Task: estimate the DFT-PBE result for Ag6STeCl2 in C2.
Answer: mean distance d_avg of the 4 nearest atoms from the Cl site 2.770 Å